Relaxed structures from a DFT study of interstitial Na at the perfect screw dislocation in ZnTe (F-43m)

They can include metastable forms and reference structures, such as a clean host or a free molecule. Learned potentials proposed many of the starting structures, and made any amorphous part.

The defect in the dipole's cell (NaTe288Zn288, charge +2), relaxed in r2SCAN:
577
Lattice="22.9788 -21.1906 2.1604 22.2197 21.1906 -2.162 0 0 17.2967" pbc="T T T"
Zn 32.445 11.062 -1.007
Te 14.892 10.072 -0.88
Zn 14.904 7.423 -0.758
Te 29.925 10.235 -0.79
Zn 17.396 10.939 -0.705
Te 17.399 13.582 -0.706
Zn 27.393 14.604 -0.664
Te 19.929 6.567 -0.57
Te 27.427 6.686 -0.586
Te 22.412 10.134 -0.609
Zn 24.899 11.052 -0.63
Te 24.9 13.699 -0.585
Zn 19.881 14.504 -0.589
Zn 22.413 7.488 -0.533
Te 19.862 17.154 -0.452
Zn 19.951 3.921 -0.378
Zn 22.34 18.072 -0.396
Te 22.234 20.718 -0.11
Te 22.613 -0.473 0.049
Zn 25.06 0.472 0.023
Te 30.011 -0.419 0.095
Zn 17.652 0.371 0.057
Te 15.209 -0.556 0.153
Zn 22.714 -3.115 0.34
Te 6.102 3.157 0.344
Te 27.757 -3.942 0.444
Zn 30.263 -3.085 0.532
Zn 15.233 -3.172 0.568
Zn 38.772 3.981 0.587
Zn 8.552 4.102 0.644
Te 8.591 6.724 0.767
Te 32.826 -7.495 0.857
Zn 12.746 -6.664 0.976
Te 12.745 -4.034 0.978
Te 36.169 3.046 0.951
Zn 33.717 7.513 1.022
Te 11.115 10.141 1.021
Zn 35.349 -6.698 1.148
Te 35.372 -4.058 1.114
Zn 35.62 0.347 1.12
Zn 11.124 7.49 1.128
Te 33.711 10.158 1.115
Te 10.225 -7.482 1.26
Te 31.184 6.741 1.349
Zn 13.633 10.965 1.251
Te 13.684 2.942 1.411
Zn 31.114 4.13 1.416
Te 16.161 6.524 1.443
Zn 28.662 11.104 1.397
Zn 16.145 14.456 1.447
Zn 37.883 -3.211 1.453
Zn 7.664 -3.077 1.549
Te 18.657 10.073 1.474
Te 26.17 10.194 1.523
Zn 21.145 10.992 1.548
Te 28.67 13.747 1.468
Zn 16.168 3.862 1.636
Te 23.684 6.626 1.64
Zn 18.655 7.424 1.569
Zn 26.163 7.551 1.579
Te 21.145 13.641 1.571
Zn 23.633 14.555 1.591
Te 5.153 -3.935 1.661
Te 23.609 17.205 1.741
Te 21.235 3.05 1.819
Te 28.685 3.162 1.752
Zn 23.702 3.985 1.822
Te 7.421 -0.411 1.969
Zn 40.231 0.288 2.138
Zn 2.473 0.47 2.067
Te 37.808 -0.718 2.182
Te 18.911 -0.515 2.244
Te 26.316 -0.431 2.219
Zn 13.814 0.316 2.211
Zn 21.364 0.417 2.184
Zn 28.736 0.55 2.191
Zn 9.681 0.697 2.447
Te 21.604 -18.146 2.481
Zn 24.083 -17.207 2.457
Te 23.988 -3.984 2.526
Zn 18.972 -3.156 2.542
Zn 4.836 4.042 2.52
Te 24.056 -14.563 2.641
Zn 26.472 -3.075 2.564
Te 40.039 2.955 2.63
Zn 19.048 -13.743 2.723
Zn 26.544 -13.644 2.701
Zn 21.527 -10.19 2.731
Te 21.524 -7.541 2.701
Zn 24.013 -6.634 2.684
Te 16.498 -4.064 2.72
Te 19.032 -11.097 2.811
Te 26.549 -10.998 2.757
Te 29.056 -7.447 2.81
Zn 16.507 -6.703 2.835
Te 31.583 -3.915 2.782
Te 9.863 3.256 2.835
Te 16.521 -14.602 2.871
Zn 29.046 -10.097 2.887
Zn 14.007 -10.201 3.042
Zn 31.57 -6.586 2.973
Te 14.007 -7.561 3.103
Zn 34.123 -3.173 3.231
Zn 11.502 -3.089 3.17
Zn 34.953 4.046 3.167
Te 34.961 6.666 3.18
Te 36.615 -7.581 3.342
Te 34.274 -0.485 3.278
Te 12.39 6.576 3.345
Zn 32.443 11.068 3.318
Te 11.642 -0.496 3.438
Te 14.893 10.074 3.445
Zn 8.962 -6.57 3.466
Zn 12.434 3.924 3.461
Zn 29.912 7.599 3.542
Te 29.927 10.232 3.535
Te 8.974 -3.914 3.636
Te 32.396 3.316 3.584
Zn 14.904 7.425 3.567
Zn 17.397 10.941 3.619
Te 17.402 13.585 3.617
Te 39.113 -4.102 3.685
Te 27.432 6.684 3.739
Te 22.416 10.133 3.712
Zn 24.903 11.05 3.693
Te 24.904 13.698 3.736
Zn 19.888 14.496 3.739
Zn 27.397 14.603 3.657
Zn 32.139 0.779 3.824
Te 19.933 6.564 3.752
Zn 22.415 7.487 3.79
Zn 41.58 -3.196 3.894
Zn 3.873 -3.071 3.862
Te 17.478 2.996 3.86
Zn 19.953 3.92 3.946
Zn 27.426 4.05 3.909
Te 19.873 17.144 3.881
Zn 22.347 18.074 3.928
Te 24.971 3.105 4.007
Te 41.538 -0.542 4.228
Te 3.729 -0.426 4.191
Zn 6.165 0.543 4.185
Te 22.254 20.718 4.223
Zn 43.987 0.418 4.253
Te 22.623 -0.47 4.375
Te 29.978 -0.422 4.419
Zn 17.652 0.372 4.382
Zn 25.075 0.472 4.354
Te 15.209 -0.555 4.477
Te 25.349 -18.086 4.592
Zn 20.31 -17.277 4.677
Te 20.241 -4.027 4.715
Zn 22.718 -3.112 4.665
Te 6.102 3.157 4.668
Zn 22.787 -13.704 4.816
Te 27.759 -3.939 4.77
Te 20.293 -14.628 4.862
Te 27.81 -14.51 4.863
Te 22.788 -11.055 4.888
Zn 25.281 -10.143 4.911
Te 25.282 -7.492 4.861
Zn 20.262 -6.673 4.862
Zn 27.777 -6.596 4.944
Zn 15.233 -3.171 4.892
Zn 30.269 -3.096 4.875
Zn 38.744 3.856 4.876
Zn 17.777 -10.216 4.993
Te 17.773 -7.573 4.986
Zn 8.552 4.102 4.967
Zn 15.268 -13.718 5.096
Zn 30.297 -13.607 5.064
Te 30.31 -10.967 5.073
Te 8.592 6.724 5.09
Te 15.27 -11.079 5.18
Te 32.832 -7.489 5.184
Te 36.173 3.072 5.247
Zn 32.83 -10.145 5.301
Zn 12.747 -6.662 5.299
Te 12.745 -4.032 5.301
Zn 35.687 0.459 5.283
Te 11.117 10.143 5.345
Te 35.372 -4.039 5.438
Zn 33.702 7.56 5.393
Zn 35.357 -6.689 5.469
Zn 11.124 7.491 5.451
Te 33.706 10.194 5.454
Te 10.224 -7.477 5.583
Zn 13.634 10.971 5.573
Te 13.684 2.942 5.734
Te 31.179 6.755 5.692
Zn 28.663 11.104 5.723
Zn 37.868 -3.169 5.831
Zn 31.112 4.143 5.806
Te 16.161 6.523 5.767
Te 18.662 10.065 5.791
Te 26.171 10.194 5.847
Te 28.671 13.748 5.793
Zn 16.14 14.47 5.758
Zn 7.668 -3.078 5.87
Zn 18.657 7.418 5.89
Zn 26.165 7.552 5.904
Zn 21.15 10.984 5.871
Te 21.155 13.632 5.894
Zn 23.64 14.553 5.913
Te 5.157 -3.936 5.982
Zn 16.168 3.862 5.959
Te 23.685 6.627 5.964
Te 21.237 3.051 6.144
Te 28.689 3.163 6.091
Zn 23.704 3.985 6.147
Te 23.62 17.203 6.062
Te 7.425 -0.41 6.287
Te 37.849 -0.552 6.357
Zn 40.285 0.412 6.389
Zn 2.486 0.473 6.394
Zn 13.814 0.316 6.536
Zn 21.367 0.419 6.507
Zn 28.758 0.552 6.549
Te 18.913 -0.512 6.567
Te 26.331 -0.427 6.554
Te 21.607 -18.14 6.793
Zn 24.083 -17.204 6.777
Zn 9.685 0.698 6.765
Zn 4.836 4.043 6.843
Te 23.991 -3.982 6.851
Zn 18.975 -3.153 6.866
Zn 26.474 -3.072 6.893
Te 24.06 -14.56 6.964
Zn 19.023 -13.755 7.049
Zn 26.546 -13.642 7.024
Te 21.524 -7.542 7.025
Zn 24.013 -6.633 7.009
Te 16.5 -4.059 7.044
Te 40.077 3.014 6.952
Te 19.03 -11.104 7.135
Te 26.551 -10.995 7.08
Zn 21.523 -10.193 7.055
Te 29.058 -7.444 7.134
Te 31.59 -3.91 7.115
Te 16.52 -14.668 7.194
Zn 29.048 -10.095 7.211
Zn 16.511 -6.697 7.161
Te 9.863 3.256 7.158
Zn 31.573 -6.582 7.302
Zn 14.01 -10.186 7.377
Te 14.009 -7.549 7.43
Zn 11.502 -3.088 7.495
Te 34.322 -0.478 7.502
Zn 35.011 4.055 7.471
Te 34.975 6.675 7.51
Zn 34.128 -3.141 7.561
Te 36.613 -7.572 7.666
Te 12.39 6.576 7.668
Zn 32.439 11.08 7.661
Zn 8.962 -6.568 7.793
Te 11.643 -0.495 7.763
Zn 12.434 3.924 7.784
Te 14.891 10.075 7.767
Te 32.444 3.321 7.935
Zn 14.903 7.425 7.889
Zn 29.906 7.607 7.883
Te 29.925 10.239 7.866
Zn 17.399 10.931 7.932
Te 17.408 13.573 7.916
Te 39.112 -4.078 8.007
Te 8.974 -3.912 7.962
Te 22.415 10.133 8.039
Zn 24.903 11.051 8.018
Zn 27.396 14.604 7.983
Te 19.932 6.565 8.077
Te 27.429 6.686 8.068
Zn 22.415 7.487 8.115
Te 24.904 13.698 8.064
Zn 19.891 14.495 8.053
Zn 41.586 -3.165 8.207
Zn 3.882 -3.071 8.184
Zn 32.253 0.779 8.248
Te 17.478 2.997 8.184
Zn 27.425 4.052 8.244
Te 19.885 17.143 8.182
Zn 22.357 18.074 8.246
Te 24.97 3.106 8.334
Zn 19.953 3.92 8.27
Te 41.525 -0.519 8.513
Te 3.747 -0.425 8.512
Zn 6.18 0.544 8.507
Te 22.275 20.72 8.528
Zn 36.589 0.334 8.646
Zn 43.978 0.422 8.573
Te 22.623 -0.469 8.699
Zn 17.653 0.373 8.705
Zn 25.073 0.473 8.679
Te 15.21 -0.554 8.801
Te 30.042 -0.406 8.754
Te 25.349 -18.084 8.913
Zn 20.34 -17.251 8.995
Te 20.242 -4.026 9.039
Zn 22.72 -3.111 8.989
Te 6.104 3.158 8.991
Zn 22.797 -13.692 9.138
Te 27.765 -3.932 9.095
Te 20.308 -14.607 9.182
Te 27.81 -14.509 9.187
Te 22.794 -11.045 9.212
Zn 25.286 -10.136 9.234
Te 25.286 -7.486 9.185
Zn 20.264 -6.672 9.186
Zn 15.234 -3.169 9.217
Zn 30.277 -3.086 9.211
Zn 38.762 3.891 9.189
Zn 17.779 -10.214 9.315
Te 17.775 -7.571 9.31
Zn 27.781 -6.589 9.268
Zn 8.553 4.102 9.291
Zn 15.286 -13.727 9.402
Zn 30.297 -13.607 9.388
Te 30.309 -10.968 9.397
Te 36.285 2.955 9.447
Te 8.591 6.723 9.414
Te 15.276 -11.084 9.5
Te 32.83 -7.492 9.509
Zn 32.829 -10.146 9.625
Zn 12.747 -6.657 9.628
Te 12.745 -4.028 9.627
Zn 33.71 7.545 9.722
Te 11.114 10.139 9.669
Zn 35.352 -6.677 9.793
Te 35.351 -4.035 9.778
Zn 11.124 7.489 9.776
Te 33.709 10.183 9.784
Te 10.223 -7.467 9.915
Zn 13.629 10.968 9.897
Te 31.183 6.75 10.021
Te 13.682 2.943 10.058
Zn 31.128 4.134 10.137
Te 16.16 6.524 10.09
Te 18.657 10.07 10.115
Zn 28.659 11.108 10.051
Te 28.669 13.751 10.12
Zn 16.149 14.412 10.066
Zn 37.857 -3.198 10.162
Zn 7.667 -3.078 10.198
Zn 18.655 7.422 10.214
Zn 26.161 7.553 10.231
Te 26.168 10.196 10.174
Zn 21.145 10.99 10.195
Te 21.146 13.639 10.22
Zn 23.633 14.555 10.239
Te 5.156 -3.935 10.31
Zn 16.167 3.863 10.283
Te 23.682 6.627 10.29
Te 28.696 3.164 10.416
Te 23.611 17.205 10.391
Te 21.233 3.051 10.468
Zn 23.7 3.986 10.471
Te 7.42 -0.41 10.619
Te 37.858 -0.596 10.684
Zn 40.281 0.373 10.703
Zn 2.504 0.476 10.71
Zn 21.365 0.419 10.831
Te 18.912 -0.513 10.891
Te 26.335 -0.426 10.873
Zn 13.813 0.317 10.859
Zn 28.765 0.55 10.862
Te 21.614 -18.135 11.118
Zn 24.088 -17.202 11.102
Zn 9.68 0.697 11.097
Te 23.992 -3.98 11.175
Zn 18.974 -3.154 11.19
Zn 26.476 -3.071 11.217
Zn 4.84 4.044 11.168
Te 24.062 -14.558 11.287
Zn 26.547 -13.642 11.348
Te 21.527 -7.537 11.35
Zn 24.016 -6.63 11.333
Te 40.078 2.993 11.267
Zn 19.041 -13.742 11.372
Te 26.55 -10.996 11.404
Zn 21.529 -10.186 11.38
Te 16.499 -4.061 11.368
Te 31.579 -3.924 11.443
Te 16.544 -14.644 11.515
Te 19.037 -11.093 11.46
Zn 29.045 -10.098 11.535
Te 29.052 -7.45 11.458
Zn 16.51 -6.7 11.485
Te 9.862 3.256 11.484
Zn 31.564 -6.587 11.625
Zn 14.012 -10.194 11.697
Te 34.243 -0.508 11.732
Zn 35.044 3.928 11.727
Te 14.009 -7.555 11.753
Zn 11.501 -3.086 11.822
Te 34.993 6.581 11.8
Zn 34.106 -3.109 11.923
Te 36.606 -7.579 11.99
Te 12.389 6.575 11.993
Zn 32.441 11.071 11.985
Zn 8.961 -6.565 12.123
Te 11.643 -0.494 12.088
Zn 12.433 3.923 12.109
Te 14.891 10.072 12.09
Te 32.457 3.269 12.248
Zn 14.903 7.423 12.214
Zn 29.905 7.606 12.202
Te 29.924 10.238 12.19
Te 39.149 -4.151 12.284
Te 8.973 -3.91 12.29
Zn 17.397 10.931 12.263
Zn 24.899 11.053 12.342
Te 17.401 13.572 12.254
Zn 27.392 14.606 12.308
Te 19.928 6.567 12.402
Te 27.427 6.686 12.391
Zn 22.411 7.489 12.439
Te 22.411 10.135 12.363
Te 24.9 13.7 12.388
Zn 19.882 14.498 12.385
Zn 41.604 -3.195 12.516
Zn 3.875 -3.07 12.511
Te 17.476 2.996 12.508
Te 19.868 17.148 12.523
Zn 32.249 0.716 12.605
Zn 19.95 3.922 12.593
Zn 27.421 4.051 12.561
Zn 22.343 18.072 12.576
Te 24.966 3.105 12.655
Te 41.605 -0.545 12.777
Te 3.731 -0.425 12.846
Zn 6.167 0.543 12.838
Zn 36.438 0.293 12.908
Zn 44.036 0.426 12.886
Te 22.245 20.716 12.881
Te 22.621 -0.47 13.021
Zn 17.651 0.372 13.028
Zn 25.073 0.472 12.997
Te 15.209 -0.556 13.125
Te 30.005 -0.414 13.084
Te 25.355 -18.082 13.238
Zn 20.333 -17.258 13.318
Zn 22.717 -3.112 13.312
Te 6.102 3.157 13.317
Te 20.24 -4.028 13.363
Te 27.759 -3.937 13.421
Te 20.31 -14.612 13.507
Te 27.811 -14.508 13.511
Zn 22.798 -13.694 13.462
Te 22.793 -11.047 13.537
Te 25.284 -7.489 13.51
Zn 20.261 -6.675 13.51
Zn 15.233 -3.171 13.541
Zn 30.269 -3.083 13.53
Zn 38.746 3.873 13.482
Zn 17.774 -10.221 13.639
Zn 25.285 -10.138 13.559
Te 17.772 -7.576 13.635
Zn 27.779 -6.592 13.594
Zn 8.551 4.1 13.617
Zn 15.281 -13.742 13.713
Zn 30.297 -13.609 13.713
Te 30.307 -10.97 13.721
Te 8.59 6.722 13.74
Te 15.272 -11.097 13.823
Te 32.825 -7.499 13.831
Te 36.279 2.911 13.783
Zn 32.826 -10.15 13.95
Zn 12.746 -6.662 13.951
Te 12.745 -4.032 13.951
Zn 33.726 7.496 14.011
Te 11.114 10.136 13.994
Zn 35.343 -6.684 14.121
Te 35.355 -4.051 14.106
Zn 11.123 7.487 14.101
Te 33.715 10.146 14.095
Te 10.223 -7.475 14.241
Zn 13.631 10.962 14.222
Te 31.187 6.739 14.333
Zn 37.897 -3.304 14.415
Te 13.682 2.942 14.383
Zn 31.13 4.125 14.42
Te 16.16 6.523 14.415
Te 18.656 10.071 14.446
Zn 28.657 11.108 14.372
Te 28.667 13.751 14.443
Zn 16.143 14.426 14.409
Zn 7.664 -3.077 14.523
Zn 18.654 7.423 14.541
Te 26.166 10.196 14.496
Zn 21.144 10.99 14.521
Te 21.144 13.639 14.546
Te 5.153 -3.934 14.635
Zn 16.167 3.862 14.608
Te 23.68 6.628 14.612
Zn 26.159 7.553 14.552
Zn 23.631 14.555 14.564
Te 28.692 3.162 14.731
Te 23.608 17.204 14.716
Te 37.87 -0.741 14.793
Te 21.231 3.051 14.791
Zn 23.697 3.986 14.793
Te 7.42 -0.41 14.944
Zn 40.286 0.268 14.891
Zn 2.48 0.471 15.05
Te 18.91 -0.515 15.214
Te 26.319 -0.43 15.199
Zn 13.813 0.315 15.184
Zn 21.362 0.418 15.152
Zn 28.742 0.549 15.182
Te 21.619 -18.136 15.439
Zn 24.093 -17.199 15.427
Zn 9.681 0.697 15.421
Te 23.986 -3.984 15.499
Zn 18.972 -3.156 15.514
Zn 26.469 -3.075 15.539
Zn 4.835 4.042 15.494
Te 24.064 -14.556 15.613
Te 40.072 2.995 15.574
Zn 19.034 -13.75 15.69
Zn 26.55 -13.639 15.673
Te 26.554 -10.993 15.729
Zn 21.525 -10.191 15.703
Te 21.523 -7.542 15.674
Zn 24.012 -6.634 15.657
Te 16.497 -4.065 15.693
Te 16.537 -14.659 15.831
Te 19.032 -11.101 15.783
Te 29.062 -7.441 15.782
Zn 16.507 -6.704 15.808
Te 31.609 -3.897 15.758
Te 9.862 3.256 15.809
Zn 29.05 -10.091 15.859
Zn 31.576 -6.566 15.944
Zn 14.007 -10.201 16.015
Zn 34.997 3.891 16.046
Te 14.007 -7.562 16.076
Zn 11.501 -3.088 16.145
Te 34.986 6.556 16.121
Zn 34.142 -3.055 16.24
Te 34.438 -0.441 16.208
Te 36.608 -7.586 16.314
Te 12.39 6.575 16.318
Zn 8.96 -6.566 16.444
Te 11.642 -0.496 16.412
Zn 12.434 3.923 16.434
Te 32.424 3.234 16.544
Zn 29.906 7.604 16.511
Te 39.125 -4.135 16.631
Te 8.972 -3.911 16.613
Zn 3.872 -3.072 16.836
Zn 32.265 0.658 16.834
Te 17.477 2.996 16.833
Zn 41.573 -3.172 16.853
Zn 27.417 4.051 16.874
Te 24.963 3.105 16.977
Na 38.277 1.022 17.096
Te 41.473 -0.519 17.154
Te 3.733 -0.427 17.17
Zn 43.942 0.412 17.223
Zn 6.168 0.543 17.161
Te 25.348 -18.085 17.566
Zn 20.358 -17.266 17.649
Te 20.237 -4.031 17.688
Te 20.302 -14.62 17.829
Te 27.809 -14.51 17.837
Zn 22.794 -13.699 17.786
Te 25.283 -7.492 17.833
Zn 20.258 -6.678 17.834
Te 22.791 -11.051 17.861
Zn 25.283 -10.141 17.883
Zn 27.778 -6.596 17.914
Zn 15.263 -13.747 18.014
Zn 30.296 -13.609 18.037
Te 30.307 -10.97 18.045
Zn 17.77 -10.226 17.961
Te 17.769 -7.581 17.959
Te 15.266 -11.102 18.144
Zn 32.826 -10.149 18.273
